DFT results

| compound | symmetry | case | method | remark | result |
|---|---|---|---|---|---|
| Br₄C₆O₆Ru₂ | C2/m | at 2 GPa | evGW0@r2SCAN | - | computed VBM–CBM gap 4.93 eV |
| S₃Se₃SnZr₂ | P3m1 | - | r2SCAN+rVV10 | - | mean atomic volume 24.2 Å3/atom |
| AlMnSSb | R3m | - | PET-OMat-S (machine-learned potential) | not the ground state; without LO-TO splitting | highest phonon wavenumber at q = 0 (without LO–TO splitting) 374 cm^-1 |
| Au₃Ca₄Sb | I4/mmm | - | PET-MAD-S 1.6 (machine-learned potential) | - | bulk modulus B0 48 GPa |
| HgLiNaTe₂ | I4̄m2 | - | r2SCAN | doubtful | mean electronic dielectric constant ε∞ 7.842; n∞ (orientational average) 2.800 |
| AgAsSn | C2 | on the lattice of AuSnAs | HSE06 | - | computed VBM–CBM gap 0.00 eV |
| LaAlOSe2 | P4/nmm | - | r2SCAN | - | conduction-band effective mass 1.35 m0 |
| R-phase NiTi | P3̄ | +1.12% shear strain between [0001] and [1-100] | r2SCAN+rVV10 | - | average DOS within approximately ±0.4 eV of the Fermi level 1.075 states/eV per atom |
| MgRu₃Ta₈ | P4/mmm | - | PBEsol | - | mean atomic volume 16.7 Å3/atom |
| NbNi7 | Fm-3m | - | OFR2 | - | magnetic moment 0.21 μB/atom |
| BaPd₅ | P6/mmm | on the lattice of BaAu5 | PBEsol | - | average DOS within approximately ±0.2 eV of the Fermi level 1.122 states/eV per atom |
| SrPtSb2O6 | R3 | - | HSE06 | - | conduction-band effective mass 0.84 m0 |
| Al₄B₃N₆P | R3m | - | PET-OMat-S (machine-learned potential) | - | enthalpy of formation -0.94 eV/atom |
| BaPbCl | R-3m | - | rev-vdW-DF2 | - | wavenumber of the lowest-lying optical phonon at the Brillouin zone centre (negative if imaginary) 55.85 cm^-1 |
| I₆Na₂RbTl₃ | C2/m | - | vdW-DF-C09 | - | hole effective mass mh* harmonically averaged over directions 0.813 m0 |
| La2FeAlO6 | C2/m | - | optB88-vdW | doubtful: it includes the strain energy of another functional's geometry | enthalpy of formation -3.29 eV/atom |
| As₂BiLi₁₂P | Imm2 | -1.2% uniaxial strain along [010] | HSE06 | - | computed minimum direct band gap 1.856 eV |
| FeGeSc | I4/mmm | spins alternating (100) planes | AM05 | doubtful: it includes the strain energy of another functional's geometry | relative energy vs. the run started from ferromagnetic order 0.78 meV per Fe atom |
| NiO₄Sr₂ | Fd3̄m | - | optB88-vdW | - | largest local magnetic moment (spin contribution) 1.964 Bohr magnetons |
| Nb₂O₆Ti | C2/c | - | MACE-MPA-0 (machine-learned potential) | - | Voigt–Reuss–Hill shear modulus 51.63 GPa; modulus of elasticity (Hill average) 139.5 GPa; Poisson's ratio (Hill) 0.351; polycrystalline longitudinal elastic wave velocity vl 6.500 km/s; polycrystalline transverse sound velocity 3.115 km/s; Debye temperature from elastic wave velocities 462.9 K |
| Pt₂S₃Se₃Ti | P3m1 | -0.8% biaxial strain in the (0001) plane | HSE06+D3 | - | unit-cell edge length a 3.539 Å; unit-cell parameter c 17.10 Å; density 6.906 g/cm3; average nearest-neighbor distance 2.427 Å; min. Pt–1NN distance 2.383 Å; largest Pt–ligand distance in the first coordination shell 2.456 Å |
| C₂H₆Hg | P2₁/c | +3.38% shear strain between [001] and [010] | rVV10 | - | computed minimum direct band gap 3.784 eV |
| Ga₂InPt₈Ti₂Zn₃ | I4/mmm | - | PBEsol | - | optical reflectance for 589 nm light 56.22 %; k at 589 nm 3.360; k at 193 nm 2.042 |
| In2Al3PAs4 | Imm2 | - | WC | - | computed VBM–CBM gap 0.98 eV |